## bare Pt(111) slab, one impact of a neutral 6.8 eV Xe atom, incident angle 45° (0° = normal), undeflected path 1.59 Å from one Pt and 1.69 Å from a second, both in the top layer, sample at 0 K, depths referenced to the topmost host atom, negative outward
r2SCAN molecular dynamics results
remark: one trajectory, not a mean
gain in potential energy (at 1.3 fs): -0.07 eV
gain in potential energy (at 24 fs): -0.11 eV
gain in potential energy (at 44.4 fs): -0.10 eV
gain in potential energy (at 64.9 fs): 0.07 eV
gain in potential energy (at 85.8 fs): 0.62 eV
gain in potential energy (at 108.6 fs): 2.16 eV

## amorphous SiO2 with 4.1 Si-CH3 per nm², recoil ejection of O from the surface, single recoil event of 10.5 eV, O knocked outward at 0° to the surface normal, starting 1.86 Å below the highest atom, 2 O-Si bonds to the substrate, 1.45 nm² supercell at 0 K
r2SCAN molecular dynamics results
remark: a learned potential made the glass
gain in potential energy (at 4.95 fs): 2.19 eV
gain in potential energy (at 11.02 fs): 5.67 eV
gain in potential energy (at 19.48 fs): 8.06 eV
gain in potential energy (at 31.48 fs): 8.68 eV
gain in potential energy (at 47.98 fs): 9.07 eV
gain in potential energy (at 65.98 fs): 9.19 eV

## initially bare monoclinic HfO2(-111), then modified (O replaced by 2 F: 5.3 per nm²), recoil ejection of HfF from the surface, kick along the outward normal to the group HfF as a whole, which has 3 Hf-O and 4 Hf-F bonds to the surface and whose Hf lies 1.86 Å below the highest atom, 1.31 nm² cell at 0 K, one trajectory after a recoil of 20.54 eV
r2SCAN molecular dynamics results
remark: may be off, as the trajectory didn't conserve energy well
gain in potential energy (at 13.13 fs): 1.04 eV
gain in potential energy (at 23.66 fs): 2.33 eV
gain in potential energy (at 37.04 fs): 4.62 eV
gain in potential energy (at 51.36 fs): 6.89 eV
gain in potential energy (at 68.49 fs): 8.14 eV
gain in potential energy (at 88.5 fs): 9.56 eV

## bare Mo(110) slab, one impact of a neutral 5 eV H atom, normally incident on a substrate at 0 K, aimed 0.1 Å off the outermost molybdenum atom, along a line 0.10 Å from top-layer molybdenum and 1.47 Å from molybdenum 2.1 Å beneath the top, depths from the outermost substrate atom, negative on the vacuum side
r2SCAN molecular dynamics results
remark: one trajectory, not a mean; leaves out the loss to the electrons, which may be larger
gain in potential energy (at 0.3 fs): -0.64 eV
gain in potential energy (at 2.1 fs): -1.82 eV
gain in potential energy (at 3.8 fs): -2.00 eV
gain in potential energy (at 5.9 fs): 4.95 eV
gain in potential energy (at 6.8 fs): 0.89 eV
gain in potential energy (at 8.7 fs): -2.26 eV

## dimerized Si(100) (2×1) carrying 6.8 F atoms/nm² on former H sites of an adlayer of one H per dimer atom, recoil ejection of SiF from the surface, one run with SiF recoiling as a unit at an initial 8.461 eV along the outward normal, bound to the surface by 3 Si–Si bonds, its Si starting 1.51 Å below the uppermost atom, 1.18 nm² supercell at 0 K
r2SCAN molecular dynamics results
gain in potential energy (at 9.01 fs): 0.98 eV
gain in potential energy (at 18.86 fs): 2.92 eV
gain in potential energy (at 30.74 fs): 4.58 eV
gain in potential energy (at 45.5 fs): 5.27 eV
gain in potential energy (at 61.26 fs): 5.58 eV
gain in potential energy (at 81.16 fs): 6.02 eV

## NiAl(110) surface without adsorbates, recoil ejection of Al from the surface, kick along the outward normal to the Al atom, which has 6 Al-Ni and 4 Al-Al bonds to the surface and is outermost, 0.92 nm² cell at 0 K, one trajectory after a recoil of 6.623 eV
r2SCAN molecular dynamics results
gain in potential energy (at 7.91 fs): 0.44 eV
gain in potential energy (at 16.28 fs): 1.39 eV
gain in potential energy (at 23.92 fs): 2.33 eV
gain in potential energy (at 34.25 fs): 3.35 eV
gain in potential energy (at 46.12 fs): 4.16 eV
gain in potential energy (at 57.36 fs): 4.72 eV

## bare W(100) slab, one impact of a neutral 8 eV He atom, incident along the normal, on a line that passes 0.35 Å from W 1.5 Å below the top and 1.87 Å from W 3.1 Å below the top, slab at 0 K, depths below the host's highest atom, negative above it
r2SCAN molecular dynamics results
remark: one trajectory, not a mean
gain in potential energy (at 22.7 fs): 5.25 eV
gain in potential energy (at 28.2 fs): 4.97 eV
gain in potential energy (at 32.8 fs): 1.77 eV
gain in potential energy (at 36.6 fs): 0.88 eV
gain in potential energy (at 43.8 fs): 0.37 eV
gain in potential energy (at 47.3 fs): 0.36 eV

## bare Cu(111) slab, one impact of a neutral 25 eV Ar atom, incidence ⊥ surface, two top-layer Cu atoms 0.71 and 1.90 Å off the incident axis, slab T = 0 K, depth from the top host atom (+ below, − above)
r2SCAN molecular dynamics results
remark: one trajectory, not a mean
gain in potential energy (at 161.2 fs): 11.53 eV

## graphite cut parallel to the (0001) plane, one impact of a neutral 5 eV Ar atom, incident angle 45° (0° = normal), undeflected path 1.26 Å from one C and 0.43 Å from a second, both in the top layer, sample at 0 K, depths referenced to the topmost host atom, negative outward
r2SCAN molecular dynamics results
remark: the total energy wasn't well conserved; one trajectory, not a mean
gain in potential energy (at 1.3 fs): -0.03 eV
gain in potential energy (at 15.6 fs): 0.08 eV
gain in potential energy (at 28.6 fs): 0.65 eV
gain in potential energy (at 44.2 fs): 1.71 eV
gain in potential energy (at 62.4 fs): 1.81 eV
gain in potential energy (at 80.6 fs): 1.55 eV

## bare Ru(0001) slab, one impact of a neutral 5 eV H atom, normally incident on a substrate at 0 K, aimed 0.1 Å off the outermost ruthenium atom, along a line 0.10 Å from top-layer ruthenium and 1.48 Å from ruthenium 2.0 Å beneath the top, depths from the outermost substrate atom, negative on the vacuum side
r2SCAN molecular dynamics results
remark: one trajectory, not a mean; leaves out the loss to the electrons, which may be larger
gain in potential energy (at 10.3 fs): -1.13 eV
gain in potential energy (at 55.9 fs): 0.13 eV

## structurally rearranged model of a-Si$_3$N$_4$ with F and NH species, one impact of a neutral 50 eV Ar atom, incident along the normal, on a line that passes 1.77 Å from H 0.7 Å above the top and 1.30 Å from N at the top, slab at 0 K, depths below the host's highest atom, negative above it
r2SCAN molecular dynamics results
remark: the total energy wasn't well conserved; one trajectory, not a mean; a learned potential made the glass
gain in potential energy (at 25 fs): 21.93 eV
gain in potential energy (at 33.1 fs): 21.24 eV
gain in potential energy (at 58.3 fs): 30.62 eV
gain in potential energy (at 100.8 fs): 29.25 eV
gain in potential energy (at 157.3 fs): 23.85 eV
gain in potential energy (at 190.2 fs): 21.97 eV

## initially bare TiN(100), then modified (N replaced by 2 O: 8.4 per nm²), recoil ejection of O from the surface, outermost O atom with 2 O-Ti bonds to the surface, 11.01 eV recoil along the outward surface normal, 0.71 nm² cell, 0 K, single trajectory
r2SCAN molecular dynamics results
gain in potential energy (at 4.76 fs): 1.21 eV
gain in potential energy (at 10.06 fs): 3.93 eV
gain in potential energy (at 15.39 fs): 6.02 eV
gain in potential energy (at 23.5 fs): 7.58 eV
gain in potential energy (at 33.53 fs): 8.51 eV
gain in potential energy (at 43.43 fs): 9.09 eV

## 1L-MoS$_2$, one impact of a neutral 25 eV H atom, incidence ⊥ surface, two top-layer S atoms 1.44 and 1.89 Å off the incident axis, slab T = 0 K, depth from the top host atom (+ below, − above)
r2SCAN molecular dynamics results
remark: one trajectory, not a mean
gain in potential energy (at 5.6 fs): 0.56 eV
gain in potential energy (at 6.1 fs): 0.53 eV
gain in potential energy (at 7.4 fs): 0.33 eV
gain in potential energy (at 9.3 fs): -0.01 eV
gain in potential energy (at 10.2 fs): -0.16 eV
gain in potential energy (at 12 fs): -0.06 eV